We ran transition-state theory on r2SCAN+rVV10 on the reaction 2 N (adatoms) → N2(g) (desorption of a group V dimer) at two adatoms in neighbouring hollows (bare N and bare N) on clean GaN(0001) with N adatoms, strained by −3.0% in its plane (not counting the cost of moving one adatom there from the 2×2 pattern, 0.99 nm² cell) (remark: not checked against measurements; a spin crossing wasn't calculated; its electronic state is in doubt; the forward barrier counts from a state in which a bond has already changed) and found that its log10 of the rate constant of crossing the barrier in s⁻¹ (from an intermediate, 700 °C) is -1.3, its log10 of the rate constant of crossing the barrier in s⁻¹ (from an intermediate, 900 °C) is 1.3 and its log10 of the rate constant of crossing the barrier in s⁻¹ (from an intermediate, 1100 °C) is 3.2.